Calculations on a (001) thin film of MgAs2 (t ≈ 8 Å, outermost As atoms replaced with Bi) with GGA-PBEsol yield an average distance from each atom to its closest neighbor of 2.511 Å, an out-of-plane distance between the outermost atoms of 7.285 Å and a substituent–host nearest-neighbor distance in the film of 2.687 Å.
With HSE, we obtain for the (0001) surface of YLuO3 (space group R-3) (19.8 Å film) an average distance from each atom to its closest neighbor of 2.178 Å, a geometric slab thickness excluding atomic radii of 18.54 Å and a smallest interatomic separation of 2.055 Å.
Calculations on Pd4Te(101) surface (space group P-421c) (7.9 Å thin film) with r²SCAN yield an average distance from each atom to its closest neighbor of 2.614 Å, a geometric slab thickness excluding atomic radii of 7.858 Å and a smallest interatomic separation of 2.484 Å.
Calculations on the (010) surface of Rb2AgTaS4 (space group Fddd) (16.9 Å film) with HSE yield an average distance from each atom to its closest neighbor of 2.584 Å, a geometric slab thickness excluding atomic radii of 16.15 Å and a smallest interatomic separation of 2.269 Å.
Calculations on MoIr2(100) surface (space group Pnma) (9.5 Å thin film) with r²SCAN yield an average distance from each atom to its closest neighbor of 2.654 Å, a geometric slab thickness excluding atomic radii of 7.778 Å and a smallest interatomic separation of 2.614 Å.
With r²SCAN, we obtain for IrCoGa2(110) surface (space group P4/mmm) (6.3 Å thin film) an average distance from each atom to its closest neighbor of 2.519 Å, a geometric slab thickness excluding atomic radii of 4.588 Å and a smallest interatomic separation of 2.473 Å.
With r²SCAN, we obtain for the (110) surface of Ti4WRu3 (space group P4/mmm) (8.6 Å film) an average distance from each atom to its closest neighbor of 2.595 Å, a geometric slab thickness excluding atomic radii of 6.530 Å and a smallest interatomic separation of 2.518 Å.
With GGA-PBEsol, we obtain for GaMoO4F(100) surface (space group P4/nmm) (13.6 Å thin film) an average distance from each atom to its closest neighbor of 1.807 Å, a geometric slab thickness excluding atomic radii of 13.07 Å and a smallest interatomic separation of 1.684 Å.
Calculations on Mg3Y3AgZn2(10-10) surface (space group P-62m) (12.9 Å thin film) with r²SCAN yield an average distance from each atom to its closest neighbor of 2.879 Å, a geometric slab thickness excluding atomic radii of 11.57 Å and a smallest interatomic separation of 2.783 Å.
Calculations on BaPt2Sb2(110) surface (space group C2/m) (9.5 Å thin film) with r²SCAN yield an average distance from each atom to its closest neighbor of 2.759 Å, a geometric slab thickness excluding atomic radii of 7.625 Å and a smallest interatomic separation of 2.589 Å.
With GGA-PBEsol, we obtain for MnFe2Ga(110) surface (space group Fm-3m) (4.0 Å thin film) (remark: not the ground state) an average distance from each atom to its closest neighbor of 2.292 Å, a geometric slab thickness excluding atomic radii of 2.718 Å and a smallest interatomic separation of 2.209 Å.
Calculations on Bi3Te2Se2(001) surface (space group C2/m) (14.8 Å thin film) with r²SCAN yield an average distance from each atom to its closest neighbor of 2.910 Å, a geometric slab thickness excluding atomic radii of 13.51 Å and a smallest interatomic separation of 2.816 Å.